## SnZnCu2Se2S2 in #42
DFT (r2SCAN) results
heat of formation: -0.52 eV/atom

## Na2MnTiS4 in P2/m
DFT (r2SCAN) results
heat of formation: -1.41 eV/atom